Simulation summary

Crystal	Space group	Case	Functional	Remark	Result
SnHf2S4TeSe	Cm	-	rev-vdW-DF2	-	density of states within about 0.2 eV of the Fermi energy 0.236 states/eV per atom
As2Te2Se	P21/m	-	r2SCAN+D3(BJ)	doubtful	density of states within about 0.2 eV of the Fermi energy 0.247 states/eV per atom
Pb2PtCaO6	Cmmm	+1.5% strain applied along the [100] axis	r²SCAN	doubtful: the average over energy may be far from the value at the Fermi level itself, and can even change the other way	density of states within about 0.2 eV of the Fermi energy 0.186 states/eV per atom
TiWC	P-3m1	in the unit cell of WMoC	r2SCAN+SOC	-	density of states within about 0.2 eV of the Fermi energy 0.563 states/eV per atom
BaAu2Ga2	I4/mmm	+0.75% uniaxial strain along [001]	HSE	-	density of states within about 0.2 eV of the Fermi energy 0.467 states/eV per atom; strain energy per atom 0.135 meV atom⁻¹; σ (uniaxial, tension positive) 0.267 GPa
GaIr7	Fm-3m	-	MS-B86bl	-	density of states within about 0.2 eV of the Fermi energy 0.917 states/eV per atom
Ce2O2S	P-3m1	-	r²SCAN	-	density of states within about 0.2 eV of the Fermi energy 0.935 states/eV per atom; DOS spin polarization near EF 99.78 %; maximum spin magnetic moment on a single atom 0.910 μ_B
InMg3N	Pm-3m	-	WC	-	density of states within about 0.2 eV of the Fermi energy 0.299 states/eV per atom
MgIn2	C2/c	-	r²SCAN	doubtful	density of states within about 0.2 eV of the Fermi energy 0.412 states/eV per atom; Drude ħω_p (rms average over x, y and z) 7.539 eV; direction-averaged ρλ 10.01 10⁻¹⁶ Ω m²
Sn2Ca2SbP	P4mm	-	optB88-vdW	-	density of states within about 0.2 eV of the Fermi energy 0.250 states/eV per atom
Ga2Ca3Sr	P4mm	-	r²SCAN	doubtful	density of states within about 0.2 eV of the Fermi energy 0.652 states/eV per atom
TiZrSi	I4/mmm	-	r²SCAN	-	density of states within about 0.2 eV of the Fermi energy 0.904 states/eV per atom; Drude ħω_p (ab-plane component) 4.023 eV; direction-averaged ρλ 10.95 10⁻¹⁶ Ω m²; product of resistivity and electron mean free path in the ab plane 10.68 10⁻¹⁶ Ω m²; ρλ product along [001] 11.53 10⁻¹⁶ Ω m²
La3As2Sb	P-3m1	-	HSEsol	-	density of states within about 0.2 eV of the Fermi energy 0.077 states/eV per atom; shear modulus (VRH average) 41.81 GPa; VRH Young's modulus 104.2 GPa; elastic modulus C11 119.4 GPa; elastic modulus C12 35.02 GPa; elastic modulus C13 49.78 GPa
SnGa2Ni2	P-3m1	-3% biaxial strain parallel to (0001)	r2SCAN+SOC	-	density of states within about 0.2 eV of the Fermi energy 0.246 states/eV per atom; strain energy per atom 18.91 meV atom⁻¹; average in-plane stress (tensile positive) -6.681 GPa
MoGe	P2_13	-	AM05	-	density of states within about 0.2 eV of the Fermi energy 0.726 states/eV per atom
Al3InN3As	Pm	-	SCAN	-	density of states within about 0.2 eV of the Fermi energy 0.053 states/eV per atom
In5PdCa	P4/mmm	-	optPBE-vdW	-	density of states within about 0.2 eV of the Fermi energy 0.387 states/eV per atom
SrPt2Zn3	P6/mmm	+2.25% shear strain between [11-20] and [1-100]	GGA-PBEsol	-	density of states within about 0.2 eV of the Fermi energy 0.346 states/eV per atom; strain energy per atom 1.248 meV atom⁻¹; shear stress 0.968 GPa
KRuSe2	R3m	-	HSE	-	density of states within about 0.2 eV of the Fermi energy 0.441 states/eV per atom; mean carrier speed at the Fermi energy 2.948 10⁵ m/s
Ga3InAsSb3	Cm	6 GPa	HSE	-	density of states within about 0.2 eV of the Fermi energy 0.323 states/eV per atom
NiFe2Hf3	P4/mmm	+3% uniaxial deformation along [100], cell otherwise fixed	LAK	-	density of states within about 0.2 eV of the Fermi energy 0.791 states/eV per atom
hexagonal vanadium diboride	-	strained +1.5% in shear between [0001] and [1-100]	LDA (VWN)	-	density of states within about 0.2 eV of the Fermi energy 0.410 states/eV per atom; mean carrier speed at the Fermi energy 4.869 10⁵ m/s
Zr4Ag	I4/mmm	-	DFT-LDA	-	density of states within about 0.2 eV of the Fermi energy 0.935 states/eV per atom
W2MoGeC4	P3m1	-0.5% biaxial strain in the (11-20) plane	HSE	-	density of states within about 0.2 eV of the Fermi energy 0.330 states/eV per atom; strain energy per atom 0.414 meV atom⁻¹; average in-plane stress (tensile positive) -1.498 GPa
NbCo2B4	Immm	-	BEEF-vdW	-	density of states within about 0.2 eV of the Fermi energy 0.308 states/eV per atom
CuTaHf	P4/nmm	-	HSE12	-	density of states within about 0.2 eV of the Fermi energy 0.587 states/eV per atom
In2MgP2	R-3m	-	r2SCAN+rVV10	-	density of states within about 0.2 eV of the Fermi energy 0.050 states/eV per atom
Ti3Rh2Ag	P4/mmm	-	r2SCAN+rVV10	doubtful	density of states within about 0.2 eV of the Fermi energy 0.803 states/eV per atom
A15 triniobium germanide	-	-	WC	-	density of states within about 0.2 eV of the Fermi energy 1.415 states/eV per atom
Ta2Zr2MoP5	P-6m2	-	AM05	-	density of states within about 0.2 eV of the Fermi energy 0.589 states/eV per atom
Ag2LaSrGe2	P-3m1	-	MS-PBEl	-	density of states within about 0.2 eV of the Fermi energy 0.476 states/eV per atom
GaCuNb4	I422	-	AM05	-	density of states within about 0.2 eV of the Fermi energy 0.805 states/eV per atom